Calculated properties

Calculations on Ca5Ga6O14 (Cmc21) (T = 300 K) with r2SCAN meta-GGA yield a cubic force at classical thermal amplitudes (% of harmonic) of 17, a four-phonon scattering as a percentage of all scattering of heat-carrying phonons of 13 and a wave-like tunneling share of κL in percent of 33.
With r2SCAN meta-GGA, we obtain for BaFS2Sc (P4/mmm) an rms vibrational amplitude of barium along a single axis at T = 0 K of 0.042 Å, an rms vibrational amplitude of scandium along a single axis at T = 0 K of 0.044 Å, an rms vibrational amplitude of sulfur along a single axis at T = 0 K of 0.054 Å and an rms vibrational amplitude of fluorine along a single axis at T = 0 K of 0.070 Å.
With r2SCAN meta-GGA, we obtain for Zr2RuPtSb2 (I-42d) a mean longitudinal optical phonon energy of 30 meV.
With r2SCAN+rVV10, we obtain for In2Te5 (I4/m) an rms vibrational amplitude of indium along a single axis at T = 298 K of 0.132 Å and an rms vibrational amplitude of tellurium along a single axis at T = 298 K of 0.127 Å.
With r2SCAN meta-GGA, we obtain for Ag2MgTiSe4 (I-4) (remark: signs depend on the cell's orientation) a SHG tensor component d14 of 68.0 pm/V and a SHG tensor component d31 of -23.9 pm/V.
Calculations on La2MgO6Pt (P21/c) with r2SCAN meta-GGA yield a max. polar LO freq. of 676 cm-1.
Calculations on F6GePd (R-3) with r2SCAN meta-GGA (remark: without LO-TO splitting) yield a highest optical phonon frequency at Γ of 639 cm-1.
With r2SCAN with spin–orbit coupling, we obtain for holes in LaTaS4 (I41/amd) a thermopower at 900 K for a doping level of 1e+18 cm⁻³ of 746 μV/K, a thermopower at 900 K for a doping level of 1e+19 cm⁻³ of 547 μV/K, a thermopower at 900 K for a doping level of 1e+20 cm⁻³ of 350 μV/K and a thermopower at 900 K for a doping level of 1e+21 cm⁻³ of 161 μV/K.